## bare Mo(110), surface Mo atom (bonded to 10 Mo, and to 2 N and Mo of the adsorbate; 0.2 Å above the adsorbate-free surface's top heavy atom) beside reacted Mo(NtBu)2(NMe2)2 (split into C10H24MoN3 (on Mo) and C2H6N (on Mo)), coverage 0.65 per nm²
r2SCAN+rVV10 results
remark: other products may be lower
shortest bond length Mo-Mo: 2.72 Å
longest bond length Mo-Mo: 3.26 Å
shortest bond length Mo-N (to the adsorbate): 2.40 Å
longest bond length Mo-N (to the adsorbate): 2.45 Å
bond length Mo-Mo (to the adsorbate): 2.70 Å